Q: What does r²SCAN give for CrB-type scandium monosilicide (remark: without LO-TO splitting)?
A: The highest optical phonon frequency at Γ is 394 cm⁻¹.

Q: What does LDA give for Hg2GeSiBi4 [I-4] (remark: without LO-TO splitting)?
A: The highest optical phonon frequency at Γ is 284 cm⁻¹.